Calculated properties

W3MoS7Te, sheet, +1.2% biaxial strain in its plane by revTPSS (remark: doubtful) → IP 5.24 eV
gamma-tin difluoride (P41212), (001) plane strained biaxially by -1% by LAK → computed energy band gap 3.59 eV
BeFeNi2 (P4/mmm), (001) plane strained biaxially by +2.25% by PET-OMat-S (machine-learned potential) → strain energy 6.783 meV/atom, half-trace of the in-plane stress tensor (compression negative) 4.554 GPa
Sn4Ge3C (P-43m), -1.2% [111] uniaxial strain by PBEsol (remark: doubtful) → density of electronic states g(E) within roughly 0.2 eV on either side of the Fermi level 0.119 states/eV per atom